With DFT (PBEsol), we obtain for Ca$_{4}$Si$_{2}$Se$_{7}$S (space group Pm, #6) (under biaxial strain of +1.6% in the (100) plane, other dimensions fixed) a strain energy per atom of 3.178 meV per atom and a direction-averaged in-plane stress σ$_{ip}$ (positive for tension) of 1.234 GPa.